First-principles data

compound & symmetry & case & theory & result \\
\hline
Y-124 (Ba$_{2}$YCu$_{4}$O$_{8}$) & - & double counting: fixed, bands: r2scan, kelvin: 600 & r²SCAN+DMFT at 600 K with no U on the anions and a fixed double counting, paramagnetic & DMFT gap in the paramagnetic phase 0.0 eV; effective mass enhancement from dynamical mean-field theory 1.19; max. long-lived local moment m$_{z}$ (DMFT, PM phase) 0.08 μ_B; largest DMFT instantaneous on-site magnetic moment (z component) 0.769 μ_B \\
NaRh$_{2}$O$_{4}$ & Fd$\bar{3}$m, No. 227 & u: 5.3, double counting: following, bands: r2scan, kelvin: 600 & r²SCAN+DMFT at 600 K with U = 5.3 eV, paramagnetic & DMFT gap in the paramagnetic phase 0.0 eV; effective mass enhancement from dynamical mean-field theory 1.26; Sommerfeld coefficient γ per formula unit from DMFT 28.9 mJ/(mol K²); max. long-lived local moment m$_{z}$ (DMFT, PM phase) 0.23 μ_B; largest DMFT instantaneous on-site magnetic moment (z component) 1.19 μ_B \\
TaVMo & Imma & - & PBEsol+DMFT at 600 K with a fixed double counting, paramagnetic & DMFT gap in the paramagnetic phase 0.0 eV; effective mass enhancement from dynamical mean-field theory 1.10; Sommerfeld coefficient γ per formula unit from DMFT 3.7 mJ/(mol K²); largest DMFT instantaneous on-site magnetic moment (z component) 1.85 μ_B; max. long-lived local moment m$_{z}$ (DMFT, PM phase) 0.10 μ_B \\
TiTaSi & I4/mmm, No. 139 & double counting: fixed, bands: r2scan, kelvin: 600 & r²SCAN+DMFT at 600 K with a fixed double counting, paramagnetic & DMFT gap in the paramagnetic phase 0.0 eV; effective mass enhancement from dynamical mean-field theory 1.19; long-time local moment from DMFT 0.18 μ_B; instantaneous local moment from dynamical mean-field theory 1.628 μ_B \\
MnFe2B4 & Immm & - & PBEsol+DMFT at 600 K with a fixed double counting, paramagnetic & DMFT gap in the paramagnetic phase 0.0 eV; effective mass enhancement from dynamical mean-field theory 3.45; Sommerfeld coefficient γ per formula unit from DMFT 88.3 mJ/(mol K²); largest DMFT instantaneous on-site magnetic moment (z component) 2.25 μ_B; max. long-lived local moment m$_{z}$ (DMFT, PM phase) 1.29 μ_B \\
Mg$_{2}$VO$_{3}$ & P$\bar{3}$m1, No. 164 & u: 3.1, double counting: following, bands: r2scan, kelvin: 600 & r²SCAN+DMFT at 600 K with U = 3.1 eV, paramagnetic & DMFT gap in the paramagnetic phase 1.74 eV; max. long-lived local moment m$_{z}$ (DMFT, PM phase) 2.80 μ_B; largest DMFT instantaneous on-site magnetic moment (z component) 2.90 μ_B \\
Mg$_{2}$Rh$_{5}$BeB$_{2}$ & P4/mbm, No. 127 & - & PBEsol+DMFT at 600 K with a fixed double counting, paramagnetic & DMFT gap in the paramagnetic phase 0.0 eV; effective mass enhancement from dynamical mean-field theory 1.11; Sommerfeld coefficient γ per formula unit from DMFT 7.3 mJ/(mol K²); instantaneous local moment from dynamical mean-field theory 1.154 μ_B; long-time local moment from DMFT 0.02 μ_B \\
Fe$_{3}$Al$_{3}$Sn$_{2}$ & P$\bar{1}$, No. 2 & - & PBEsol+DMFT at 600 K with a fixed double counting, paramagnetic & DMFT gap in the paramagnetic phase 0.0 eV; effective mass enhancement from dynamical mean-field theory 2.06; Sommerfeld coefficient γ per formula unit from DMFT 37.2 mJ/(mol K²); largest DMFT instantaneous on-site magnetic moment (z component) 1.86 μ_B; max. long-lived local moment m$_{z}$ (DMFT, PM phase) 0.80 μ_B \\